SCAN predicts that Sr3Ca3As4Bi2 [P-62m] has a calculated energy gap of 0.00 eV.
rev-vdW-DF2 predicts that NbSn2S2Se4 [P3m1] has a ΔE_f of -0.40 eV/atom.
DFT (PBEsol) gives Ba2ScAuS6 [Fm-3m] a mean atomic volume of 23.1 Å^3/atom.
MEAM (force field) predicts that CrFe2Ni9 [P4/mmm] has a bulk elastic modulus of 185 GPa.
CHGNet 0.3.0+D3(BJ) (machine-learned potential) predicts that thortveitite-type Sc2Ge2O7 (under 9 GPa pressure) has a mean atomic volume of 11.8 Å^3/atom.
r2SCAN meta-GGA predicts that Ca2LiPt4Ge3 [P-4m2] has a mass density of 9.846 g/cc, an average nearest-neighbor distance of 2.612 angstrom, an a-axis length of 4.175 angstrom and an average distance from the Li site to its 4 nearest neighbors of 2.521 angstrom.
PET-MAD-S 1.6 (machine-learned potential) gives Au2CuPbTe4 [I-42m] (remark: without LO-TO splitting) a highest phonon wavenumber at q = 0 (without LO–TO splitting) of 178 1/cm.
WC gives In3GaTe2S2 [F222] (at 6 GPa) a calculated energy gap of 0.00 eV.